When a neutral magnesium vacancy (V_Mg) (site 1 of 2) in In12AgMg3 (P4/mmm, tetragonal) (32-atom cell, μi = μi(pure element)) is calculated with r2SCAN meta-GGA, the defect formation enthalpy ΔHf is 0.35 eV.

We ran HSE06 hybrid DFT on In5CuS4Se4 (P-42m, tetragonal) and found that its calculated largest energy gap near the Fermi level is 1.355 eV and its calculated energy gap between occupied and unoccupied states is 1.355 eV. Experimentally, In5CuS4Se4 (phase not stated) has a band gap of 1.3 eV (film, spray pyrolysis).

We ran rMS-RPBEl on silicon at the gallium position (Si_Ga) in β-gallium monosulfide (P63/mmc, hexagonal) (1 out of 16) (remark: doubtful: it includes the strain energy of another functional's geometry) and found that its substitutional energy is 1.83 eV.

We ran HSE06 hybrid DFT on a neutral chromium vacancy (V_Cr) (next to 4 C and 2 N) in TiCrCN (P-1, triclinic) (32-atom cell, μi = μi(pure element)) (remark: doubtful: it includes the strain energy of another functional's geometry) and found that its defect formation enthalpy ΔHf is 4.73 eV.

When gold at the cadmium position (Au_Cd) in cadmium carbodiimide (R-3m, rhombohedral) (1 out of 8) is calculated with HSE12 (remark: doubtful), the calculated largest energy gap near the Fermi level is 1.590 eV.

We ran HSE12s on a (10-10)-oriented AlGa2Y6 surface (P-62m, hexagonal) (6.7-Å-thick slab) and found that its N(E) within ~0.2 eV of EF is 0.999 states/eV per atom.

When Zr2B (R-3m, rhombohedral) is calculated with BEEF-vdW, the N(E) within ~0.4 eV of EF is 0.699 states/eV per atom.

When a neutral iodine vacancy (V_I) (next to 3 Sr) in a sheet of CaSr2I6 (45-atom supercell) is calculated with r2SCAN meta-GGA, the calculated largest energy gap near the Fermi level is 3.030 eV and the calculated energy gap between occupied and unoccupied states is 1.343 eV.

When a (010)-oriented GeSi5 surface (P2/c, monoclinic) (hydrogen-terminated film, 10.9 Å thick) is calculated with BLYP (remark: doubtful: the cell's symmetry or starting geometry may have kept it from a lower structure), the electron affinity (EA) is 3.39 eV.

When ZrHf2Se4Te2 (Cm, monoclinic) is calculated with rev-vdW-DF2, the calculated band gap is 0.00 eV.

When CsCaP (P4/nmm) is calculated with r2SCAN meta-GGA, the a-axis lattice constant is 5.083 angstrom and the length of lattice vector c is 8.101 angstrom.

When PdNi3Se6 (R3) is calculated with r²SCAN+rVV10, the N(E) within ~0.4 eV of EF is 0.547 states/eV per atom.

When a (001)-oriented AlCoRu surface (Cmcm, orthorhombic) (10.6-Å-thick slab) is calculated with DFT (PBEsol), the magnetic moment per atom is 0.69 μB/atom.

We ran MACE-MPA-0 (machine-learned potential) on a sheet of GeRhTe3 (R-3) (1 layer) (remark: doubtful: it includes the strain energy of another functional's geometry) and found that its formation energy is -0.24 eV/atom.

When Ir3MnNb2 (P2/m, monoclinic) is calculated with HISS, the calculated band gap is 0.00 eV.

We ran HISS on HgSn2Pb3Te6 (P-1, triclinic) and found that its N(E) within ~0.4 eV of EF is 0.172 states/eV per atom.